Calculated properties

LDA gives substitutional P on the O site (P_O) (2-fold site) in KN2O2SF5 (space group P21/m, monoclinic) (1 of 8 replaced) (remark: doubtful) a theoretical largest gap near E_F of 1.039 eV.
r2SCAN predicts that the (0 1 0) facet of TiSi2-type RuAl2 (film 12.0 angstroms in thickness) has a work function φ of 4.85 eV.
r²SCAN+rVV10 gives CoNi5 (space group Amm2, orthorhombic) a density of states within about 0.4 eV of the Fermi energy of 1.257 states/eV per atom, an electron spin polarization in an energy window around E_F of -76.44 % and a max. atomic spin moment m_s of 2.038 μ_B.
r²SCAN+D4 predicts that a freestanding sheet of MgTe (space group R-3m, rhombohedral) (thickness of 4 layers) has a CBM depth below vacuum of 3.10 eV.